Computed values

amorphous SiO₂ surface with an OH density of 4.1 nm⁻², reaction O-[C3H9Si]* + InMe3 → O-InMe2* + [C3H9Si]Me (InMe3 = trimethylindium) at a full inhibitor layer of (dimethylamino)trimethylsilane (bound by SiMe3(NMe2) + H* → SiC3H9* + C2H7N; 2.8 per nm²), less one molecule per cell,, 1.45 nm² surface unit cell, gas-phase pressure of 10 Pa | transition-state theory on rev-vdW-DF2//r2SCAN+rVV10 (remark: not checked against measurements; one patch of a glass that a learned potential made; the slab has a lower form; with estimated vibrations) | log10 of the net rate per site in s⁻¹ at 150 °C, ignoring competing reactions -22.5 | log10 of the net rate per site in s⁻¹ at 250 °C, ignoring competing reactions -18.6 | log10 of the net rate per site in s⁻¹ at 350 °C, ignoring competing reactions -15.9
dissociation step *SiCl₃CH₂CHCH₂ → *CH₂CHCH₂ + *SiCl₃ on the (111) facet of NiSi terminated by both Ni and Si | RPBE//rev-vdW-DF2 (remark: only an estimate, as no saddle converged) | intrinsic activation energy of the surface step, from the adsorbed reactant 2.51 eV | apparent activation energy relative to the gas-phase reactant 1.94 eV
O₂ interstitial in amorphous Ga₂O₃, relative to O₂ gas with EF at the conduction band minimum, for a void-adjacent site whose q = 0 configuration is triplet O₂ with neither O metal-bound | HSE06 (relaxed in HSE06) (remark: a learned potential made the glass; not checked against measurements, and a related check on crystals missed; without dispersion; one site in one model) | defect formation energy E^f[X^q] for q = 0 1.40 eV | defect formation energy E^f[X^q] for q = -1 0.30 eV | defect formation energy E^f[X^q] for q = -2 -0.73 eV
fluorinated anatase TiO2(101), with 5.2 terminal F and 5.2 bridging F per nm² | r2SCAN+rVV10 (remark: a thin slab's edges, which may be those of its other face) | E_VBM vs. vacuum level -9.59 eV | absolute CBM position (vacuum level at 0) -6.76 eV
Al-substituted rutile TiO₂ with interstitial hydrogen (8-f.u. supercell, 1 Al_Ti, 1 H_i), lowest-energy configuration found, (101) film coherently strained to MoO₂, space group P1 | PBEsol (remark: not checked against measurements; for one orientation of the dopants) | calculated energy band gap 2.3 eV
amorphous InZnO_x (In/Zn = 2/1), O atom (bonded to 3 In at 2.10 to 2.15 Å), defect-free quenched configuration #1 | r2SCAN (remark: such values missed their lab check; a learned potential made the glass) | ¹⁷O quadrupolar coupling constant C_Q 5.03 MHz | EFG tensor asymmetry 0.68
non-crystalline In–Ga–Zn oxide with [In]:[Ga]:[Zn] = 1:3:2, O atom (bonded to 1 In and 2 Ga; 3.32 Å from the defect) at interstitial H (charge -1; as H on metal; nearest metals Ga at 1.6 Å, Zn at 2.0 Å, Ga at 2.6 Å, Ga at 2.9 Å and Ga at 3.0 Å) | r2SCAN (remark: not checked against measurements; a learned potential made the glass; usually not the lowest form at this charge; without the cell's charged background, about 0.2 eV higher per unit of positive charge; with the core hole its sign may differ) | initial-state O 1s core-level binding energy shift relative to the O average in the defect-free film -0.06 eV | O 1s binding energy shift in the initial-state approximation, relative to the same atom without the defect -0.06 eV
(001)-oriented ZrSi₂–O–ZrSi₂ sandwich with C49-structure leads and 7.3 interlayer atoms per nm², listed in order from bottom to top, close-packed rows aligned in plane | RPBE (remark: the same calculation in r2SCAN missed its lab check; an idealized interface; the parted faces rebuild; a lower structure may exist) | W_sep,min 0.79 J m⁻²
gaseous CuCp2, name: bis(cyclopentadienyl)copper | ωB97M-V without VV10//ωB97X-D3(BJ) (remark: not checked against measurements) | average static electronic dipole polarizability 22.1 Å³
the reaction CHC* → CH* + C* on Mo/N-terminated β-Mo2N(001) | r2SCAN+rVV10//rev-vdW-DF2 (remark: the same calculation in rev-vdW-DF2 missed its lab check; the saddle has no imaginary mode on a rigid slab; a much lower path may exist) | intrinsic activation energy of the surface step, from the adsorbed reactant 1.64 eV
pristine α-Al₂O₃(0001), reaction Al* + 3 HCl(g) + CO(g) → Al vacancy holding 3 H + AlCl3(CO)(g) at a top Al atom (originally bonded to 3 O), in-plane supercell area: 1.37 nm2 | RPBE//r2SCAN+rVV10 (remark: not checked against measurements) | overall ΔE per removed atom -1.64 eV
MeSH adsorbed on Si(100)-(2×1), with one H on each dimer atom, molecular adsorption, coverage 0.85 nm⁻² | HSE06-D3//r2SCAN+rVV10 (remark: not checked against measurements) | adsorption energy E_ads (negative = exothermic) -0.34 eV
interstitial-type H defect near the boundary of non-crystalline HfO₂ on non-crystalline SiO₂, within amorphous HfO₂, 3.8 Å off interface 1, attached to 1 O in charge state q = +1, to 3 Hf in charge state q = -1 | HSE06 (remark: one site in one model; this method missed its lab check) | U_eff (q = 0) -4.19 eV
an extra Cl atom in amorphous Ti37Al27C36, in one cell, at the highest saddle of the easiest endless path, with nearby atoms Al 2.22, Al 2.26, Ti 2.35, Al 2.54 Å away, without zero-point energy | PBEsol on rescaled r2SCAN geometries (remark: not checked against measurements; for H in metallic glasses such barriers are mostly above the measured ones; a learned potential made the glass) | per-atom activation energy of the permeation coefficient with Cl₂ gas as the reference state 1.68 eV
otherwise clean 1 ML Si/Ge(001)-(2×1), reaction Cl* + H* → HCl(g) (recombinative desorption) at neighbouring atoms of two dimers in one row (Si-Cl and Si-H), 2.56 nm² simulation cell | rev-vdW-DF2//r2SCAN+rVV10 (remark: r2SCAN+rVV10 missed its lab check on barriers; a state with two lone dangling bonds may have a lower, spin-polarized form; the saddle may be that of another motion) | energy barrier 1.97 eV | Eb,rev referenced to the adsorbed products 0.04 eV | overall energy barrier including desorption (largest rise from any state to a later one) 2.27 eV
F_O in low-density a-InGaZnO₄ (4.75 g/cm³), mean over sites, EF = E_CBM, vs. ½F₂ and ½O₂ | DD-PBE0 (remark: a learned potential made the glass; not checked against measurements; some of its traps are shallow in r2SCAN, and may ionise in a larger cell) | defect formation energy E^f[X^q] for q = -1 -0.54 eV